DFT results

optB86b-vdW+U+SOC gives GdMnSb2O8 (space group P2, monoclinic) (remark: doubtful: it includes the strain energy of another functional's geometry) a mixing enthalpy with respect to P2/c GdSbO4 and P2/c MnSbO4 of 62.41 meV/atom.